A Ga atom (bonded to 5 O; 3.73 Å from the defect) at an O vacancy holding two H (charge 0; as two H on metals; the missing O was bonded to 2 In and 2 Zn; nearest metals In at 1.9 Å, In at 2.2 Å, Zn at 2.3 Å, Zn at 2.3 Å and Ga at 3.4 Å) in low-density a-InGaZnO<sub>4</sub> model with ρ = 5.24 g·cm⁻³ was studied in HSE06 on r2SCAN geometries (remark: such values missed their lab check; a learned potential made the glass), where its ⁷¹Ga quadrupolar coupling constant C_Q equals -15.6 MHz.